Simulation summary

According to r²SCAN, the (10-11) surface of LaAl3Ge3 in R-3 has a surface energy of 0.75 J/m².
According to r²SCAN, Ca3YPt4 in I4/mmm, #139 has a net moment of 0.00 μB per atom.
At the r²SCAN level, the (100) surface of Sc2Zr in C2/m shows an adsorption energy of whole H2 in r2SCAN of -0.20 eV.
At the r²SCAN level, Pr2CoGa4Si2 in I4/mmm shows a density of 6.46 g/cm³, an energy above competing phases of 173 meV/atom and a states at Fermi level of 0.26 per eV per atom.
At the r2SCAN, against HSE06's band edges level, an O vacancy in magnesium dimolybdate in P2_1/c, #14 shows a defect's donor level, below the conduction-band bottom of 0.99 eV and a defect's deepest level, from the nearer band edge of 2.49 eV.
At the r2SCAN+rVV10 level, samarium(III) bromide in Cmcm, #63 shows an energy of formation of -2.17 eV per atom. When SmBr3 (Cmcm) is measured, the formation enthalpy is -216 kcal/mol (298 K).
According to r²SCAN, Mn2FeSi(110) surface in F-43m, #216 has an adsorption energy of O by r2SCAN of -1.385 eV.
According to r²SCAN, Y3CuSiS7(10-10) surface in P6_3, #173 has an ionization potential of 5.83 eV.